We ran phonons alone in PBEsol, at 300 K on rhombohedral Ca-Mg compound Ca₃Mg₂ (space group #166) and found that its electronic mean free path ℓ at T = 300 K is 7.0 nm.